r²SCAN predicts that a neutral vacancy on the Pt sublattice (V_Pt) (next to 8 Pt and 4 Rh) in Rh₃Pt₅ (I4/mmm) ((001) biaxial strain ε = -0.5%, 32-atom cell, Rh-rich limit) has a formation energy of 0.75 eV.
GGA-PBEsol gives a neutral vacancy on the vanadium sublattice (v_V) in VScSi₂S₂ (P4mm) (24-atom supercell, referenced to the pure elements) (remark: doubtful: it includes the strain energy of another functional's geometry) a formation energy of 2.18 eV.
LAK predicts that a neutral Zn vacancy (site 2 of 2) in Zn5C2Te (P31m) (under -2% of biaxial strain in the (0001) plane (on the ordered crystal's own axes), 24-atom cell, from the pure elements) (remark: doubtful: it includes the strain energy of another functional's geometry) has a formation energy of 2.06 eV.
PBE+D3(BJ) predicts that a neutral vacancy on the Ga sublattice (V_Ga) (site 1 of 3) in Ga₅BAs₆ (Pmm2) (24-atom supercell, referenced to the pure elements) (remark: doubtful: it includes the strain energy of another functional's geometry) has a formation energy of 2.80 eV.